DFT results

Nb4Rh5In in P4/mmm, tetragonal
functional: DFT (r2SCAN)
unscreened plasma energy of free electrons: 6.01 eV
least unscreened plasma energy over polarisations: 5.34 eV
lowest plasmon: 12.08 eV
plasmonic quality −ε1/ε2 at 633 nm: 0.01
sunlight absorbed by an opaque piece: 36 %
daylight through a 10 nm film: 15 %

MnPt6Cu in Fm-3m
functional: DFT (r2SCAN)
unscreened plasma energy of free electrons: 5.51 eV
least unscreened plasma energy over polarisations: 5.43 eV
plasmonic quality −ε1/ε2 at 633 nm: 0.46
sunlight absorbed by an opaque piece: 26 %
daylight through a 10 nm film: 17 %
mean interband ε2 from 800 to 2500 nm: 60

Zr3Ru in Cmcm, orthorhombic
functional: DFT (r2SCAN)
unscreened plasma energy of free electrons: 3.46 eV
least unscreened plasma energy over polarisations: 2.70 eV
lowest plasmon: 13.43 eV
sunlight absorbed by an opaque piece: 39 %
daylight through a 10 nm film: 20 %
width of hyperbolic range: 0.00 eV

L12-ordered CrPt3
functional: DFT (r2SCAN)
unscreened plasma energy of free electrons: 4.08 eV
plasmonic quality −ε1/ε2 at 633 nm: 0.52
sunlight absorbed by an opaque piece: 29 %
daylight through a 10 nm film: 17 %
mean interband ε2 from 800 to 2500 nm: 74

Y2RhCu2 in C2/m, monoclinic
functional: DFT (r2SCAN)
unscreened plasma energy of free electrons: 3.37 eV
least unscreened plasma energy over polarisations: 2.80 eV
lowest plasmon: 12.54 eV
plasmonic quality −ε1/ε2 at 633 nm: 0.17
sunlight absorbed by an opaque piece: 41 %
daylight through a 10 nm film: 26 %

Zr4AuC2As in P-6m2, hexagonal
functional: DFT (r2SCAN)
unscreened plasma energy of free electrons: 3.13 eV
least unscreened plasma energy over polarisations: 1.51 eV
lowest plasmon: 17.04 eV
sunlight absorbed by an opaque piece: 47 %
daylight through a 10 nm film: 38 %
width of hyperbolic range: 0.00 eV

Ba3Cu4Si4 in C2/m, monoclinic
functional: DFT (r2SCAN)
unscreened plasma energy of free electrons: 2.87 eV
least unscreened plasma energy over polarisations: 2.55 eV
lowest plasmon: 11.67 eV
plasmonic quality −ε1/ε2 at 633 nm: 0.25
sunlight absorbed by an opaque piece: 49 %
daylight through a 10 nm film: 46 %

Ni2RuAl3 in P4/mmm, tetragonal
functional: DFT (r2SCAN)
unscreened plasma energy of free electrons: 5.25 eV
least unscreened plasma energy over polarisations: 3.74 eV
lowest plasmon: 20.61 eV
plasmonic quality −ε1/ε2 at 633 nm: 0.13
sunlight absorbed by an opaque piece: 42 %
daylight through a 10 nm film: 34 %

Gd2TcGa6 in Fm-3m, cubic
functional: DFT (r2SCAN)
unscreened plasma energy of free electrons: 4.13 eV
lowest plasmon: 14.54 eV
sunlight absorbed by an opaque piece: 49 %
daylight through a 10 nm film: 23 %
mean interband ε2 from 800 to 2500 nm: 22

LiMgGe in Pmmn, orthorhombic
functional: DFT (r2SCAN)
unscreened plasma energy of free electrons: 5.57 eV
least unscreened plasma energy over polarisations: 1.28 eV
lowest plasmon: 14.02 eV
sunlight absorbed by an opaque piece: 47 %
daylight through a 10 nm film: 37 %
width of hyperbolic range: 1.58 eV

YCu5Au7 in Imm2, orthorhombic
functional: DFT (r2SCAN)
unscreened plasma energy of free electrons: 4.99 eV
least unscreened plasma energy over polarisations: 4.41 eV
plasmonic quality −ε1/ε2 at 633 nm: 1.0
sunlight absorbed by an opaque piece: 28 %
daylight through a 10 nm film: 35 %
width of hyperbolic range: 0.00 eV

Y5Sb4Te in I4/mmm
functional: r2SCAN+rVV10
unscreened plasma energy of free electrons: 3.05 eV
least unscreened plasma energy over polarisations: 2.57 eV
lowest plasmon: 0.82 eV
width of clear window above plasmon: 0.05 eV
sunlight absorbed by an opaque piece: 62 %
daylight through a 10 nm film: 37 %

ScRh3B in Pm-3m
functional: DFT (r2SCAN)
unscreened plasma energy of free electrons: 3.68 eV
lowest plasmon: 14.16 eV
sunlight absorbed by an opaque piece: 47 %
daylight through a 10 nm film: 14 %
mean interband ε2 from 800 to 2500 nm: 16

Nb5Si3B in P6_3/mcm, hexagonal
functional: DFT (r2SCAN)
unscreened plasma energy of free electrons: 3.52 eV
least unscreened plasma energy over polarisations: 3.36 eV
lowest plasmon: 21.49 eV
sunlight absorbed by an opaque piece: 41 %
daylight through a 10 nm film: 22 %
width of hyperbolic range: 0.00 eV

Sc2Cu5Al5 in Pmmm, orthorhombic
functional: DFT (r2SCAN)
unscreened plasma energy of free electrons: 4.69 eV
least unscreened plasma energy over polarisations: 4.45 eV
lowest plasmon: 15.43 eV
sunlight absorbed by an opaque piece: 43 %
daylight through a 10 nm film: 23 %
width of hyperbolic range: 0.00 eV

Sc2ZrRu3 in P4/mmm, tetragonal
functional: DFT (r2SCAN)
unscreened plasma energy of free electrons: 6.38 eV
least unscreened plasma energy over polarisations: 6.32 eV
lowest plasmon: 11.52 eV
sunlight absorbed by an opaque piece: 44 %
daylight through a 10 nm film: 27 %
width of hyperbolic range: 0.00 eV